Simulation summary

| Formula | System | Method | Remark | ²⁹Si isotropic hf coupling (Axx + Ayy + Azz)/3 [MHz] | ²⁹Si dipolar hyperfine coupling T (A∥ = a_iso + 2T) [MHz] |
|---|---|---|---|---|---|
| Si | iridium interstitial defect (Ir_i), charge 0, spin 1/2, about Cs symmetry, nucleus: Si with 4 Si at 2.33 to 2.53 Å and 1 Ir at 2.38 Å, 4.69 Å from the atom with the most spin | hybrid DFT (HSE06) | the isotropic part lacks core polarization | -14.0 | -16.6 |